First-principles data

r²SCAN+rVV10//rev-vdW-DF2 run on Zn-covered Ru(0001) surface (atomic Zn adlayer), 1.02 nm² surface supercell (remark: not checked against measurements) finished: ΔE_ads per adsorbate (mean, 1.0 nm^-2, negative = exothermic) = -2.07 eV, ΔE_ads per adsorbate (mean, 15.7 nm^-2, negative = exothermic) = -2.53 eV